Calculated properties

1. KCu2TaSe4 (space group Ama2): r2SCAN meta-GGA net spin moment 0.0 Bohr magnetons per atom
2. rhombohedral Na₂TiPoO₆ (space group R3̄): r2SCAN meta-GGA net spin moment 0.0 Bohr magnetons per atom
3. Ba3Tb8C4Cl14 (space group P-3): r2SCAN+rVV10 (remark: 4f moments left out) net spin moment 0.0 Bohr magnetons per atom
4. tetragonal CeAlSi (space group I4₁md): r2SCAN meta-GGA (remark: the magnetic order is undecided) net spin moment 0.3 Bohr magnetons per atom
5. monoclinic Pd₃Br₂Cl₄ (space group C2/m): r2SCAN meta-GGA net spin moment 0.0 Bohr magnetons per atom
6. monoclinic nickel(II) pyrovanadate (Ni₂V₂O₇) (space group C2/m): r2SCAN+U net spin moment 0.0 Bohr magnetons per atom
7. hexagonal Ba₅Ru₂O₉Br₂ (space group P6₃/mmc): r2SCAN+rVV10 net spin moment 0.0 Bohr magnetons per atom
8. monoclinic Ra₃AsI₃ (space group C2): r2SCAN+rVV10 net spin moment 0.0 Bohr magnetons per atom